Simulation summary

| crystal | symmetry | method | result |
|---|---|---|---|
| calcium aluminum phosphide (Ca$_{5}$Al$_{2}$P$_{6}$) | Pbam | r2SCAN | Ca phonon band center 179 cm⁻¹; Al phonon band center 286 cm⁻¹; P phonon band center 247 cm⁻¹ |
| strontium silver rhodium fluoride (SrAg$_{2}$RhF$_{8}$) | P2/m | r2SCAN | average phonon frequency 234 cm⁻¹; Debye temperature from the first moment of the phonon density of states 448 K; largest frequency gap in the phonon band structure 87 cm⁻¹; energy of zero-point lattice vibrations 43.4 meV atom⁻¹; specific heat c$_{v}$ at 298 K 0.471 kJ/(kg K) |
| C2 Mn1 O6 Zn1 | R$\bar{3}$ | r²SCAN+U | Zn phonon band center 165 cm⁻¹; Mn phonon band center 184 cm⁻¹; C phonon band center 1015 cm⁻¹; O phonon band center 529 cm⁻¹ |
| calcium tin oxide (CaSn$_{2}$O$_{3}$) | Pnma | r²SCAN+rVV10 | Ca phonon band center 229 cm⁻¹; Sn phonon band center 139 cm⁻¹; O phonon band center 381 cm⁻¹ |